Simulation summary

Q: What does PBEsol+DMFT give for Pd3Ni4 (R3m)?
A: The largest lasting moment of a d shell in the paramagnet is 0.687 μB and the largest instantaneous moment of a d shell is 1.069 μB.

Task: estimate the r2SCAN result for Sc_{Hf} in Hf₂Si (dihafnium silicide) (I4/mcm) (substitution level 1/16).
Answer: lattice constant a 6.570 Å, lattice constant c 5.171 Å, mean distance from the doped site to its 15 nearest neighbours 3.180 Å and change in volume per atom 0.395 %